We ran DFT (LDA) on In6As2PSb3 (C2/m) and found that its near-Fermi-level density of states (DOS, window half-width ≈ 0.4 eV) is 0.480 states/eV per atom.
We ran DFT-HSE06 on BaInN (P4/nmm) and found that its near-Fermi-level density of states (DOS, window half-width ≈ 0.4 eV) is 0.177 states/eV per atom.
We ran TM on Zr3Sc3Ru2Pd4 (I4/mmm) (+1.6% biaxial (110) strain at constant perpendicular cell length) and found that its near-Fermi-level density of states (DOS, window half-width ≈ 0.4 eV) is 0.706 states/eV per atom.
We ran DFT-r2SCAN on B2 rhodium aluminide (Pm-3m) and found that its near-Fermi-level density of states (DOS, window half-width ≈ 0.4 eV) is 0.322 states/eV per atom.
We ran DFT-PBEsol on SrInBi2 (C2/m) and found that its near-Fermi-level density of states (DOS, window half-width ≈ 0.4 eV) is 0.455 states/eV per atom.
When SnGe8Pb3 (Pmm2) (at 1.5 GPa) is calculated with DFT-r2SCAN, the near-Fermi-level density of states (DOS, window half-width ≈ 0.4 eV) is 0.139 states/eV per atom.
We ran rVV10 on PdTeSe (P2_1/c) and found that its near-Fermi-level density of states (DOS, window half-width ≈ 0.4 eV) is 0.585 states/eV per atom.
We ran HSE12 on ZrTi (P-3m1) (4 + 4 superlattice) and found that its near-Fermi-level density of states (DOS, window half-width ≈ 0.4 eV) is 0.634 states/eV per atom.
When MgLaAuZn (Imm2) is calculated with DFT-HSE06, the near-Fermi-level density of states (DOS, window half-width ≈ 0.4 eV) is 0.470 states/eV per atom.
We ran rSCAN on A15 Mo3Al and found that its near-Fermi-level density of states (DOS, window half-width ≈ 0.4 eV) is 0.426 states/eV per atom.
When Ca2AlF8 (C2/m) (+3% shear deformation between [100] and [010]) is calculated with optB88-vdW, the near-Fermi-level density of states (DOS, window half-width ≈ 0.4 eV) is 1.060 states/eV per atom.
We ran DFT-r2SCAN on AlB2-type TiB2 (P6/mmm) and found that its near-Fermi-level density of states (DOS, window half-width ≈ 0.4 eV) is 0.133 states/eV per atom.